DFT results

Task: estimate the GGA-PBEsol result for AlGa3N3P (R3m) (remark: without LO-TO splitting).
Answer: ω_max(Γ) 591 cm⁻¹

Q: What does GGA-PBEsol give for Pt4CrV (Pmmm) (uniaxial ε_[010] = +3%, ε⊥ = 0) (remark: without LO-TO splitting)?
A: The ω_max(Γ) is 226 cm⁻¹.

Task: estimate the r²SCAN result for B3P2Sb (Imm2) (at 2 GPa) (remark: without LO-TO splitting).
Answer: ω_max(Γ) 804 cm⁻¹

Q: What does GGA-PBEsol give for Ag2Sc2Ba2SeS5 (Cm) (remark: without LO-TO splitting)?
A: The ω_max(Γ) is 290 cm⁻¹.

Q: What does PET-MAD-S 1.6 (machine-learned potential) give for SnCuSb2 (Cmmm) (remark: without LO-TO splitting)?
A: The ω_max(Γ) is 193 cm⁻¹.

Task: estimate the r²SCAN result for SnZnCa (P6_3mc) (at 1.5 GPa) (remark: without LO-TO splitting).
Answer: ω_max(Γ) 232 cm⁻¹

Q: What does GGA-PBEsol give for ZnTaVO6 (P1) (+3% biaxial strain in the (001) plane) (remark: without LO-TO splitting)?
A: The ω_max(Γ) is 977 cm⁻¹.

Task: estimate the r²SCAN result for CsSiSe3 (P-1) (remark: without LO-TO splitting).
Answer: ω_max(Γ) 486 cm⁻¹

Task: estimate the GGA-PBEsol result for HgSnZn2Te4 (C2/m) (remark: without LO-TO splitting).
Answer: ω_max(Γ) 144 cm⁻¹

Q: What does GGA-PBEsol give for Rh3Cr (Pm-3m) (remark: without LO-TO splitting)?
A: The ω_max(Γ) is 236 cm⁻¹.

Q: What does GGA-PBEsol give for SnCu2Y2 (Cmmm) (remark: without LO-TO splitting)?
A: The ω_max(Γ) is 203 cm⁻¹.

Q: What does PET-OMAD-S (machine-learned potential) give for Cu3Sn (P63/mmc) (-2% biaxial strain in the (0001) plane) (remark: without LO-TO splitting)?
A: The ω_max(Γ) is 214 cm⁻¹.

Q: What does optB88-vdW give for TiZrBa2N4 (I-4) (remark: without LO-TO splitting)?
A: The ω_max(Γ) is 801 cm⁻¹.

Q: What does PET-OMat-S (machine-learned potential) give for Y8Si5C (I-4) ((001)-plane biaxial strain: +2.4%) (remark: without LO-TO splitting)?
A: The ω_max(Γ) is 338 cm⁻¹.

Task: estimate the r²SCAN result for Zr2Si (I4/mcm) ((001)-plane biaxial strain: +0.8%) (remark: without LO-TO splitting).
Answer: ω_max(Γ) 331 cm⁻¹

Task: estimate the GGA-PBEsol result for TiCs2I6 (Fm-3m) (remark: without LO-TO splitting).
Answer: ω_max(Γ) 194 cm⁻¹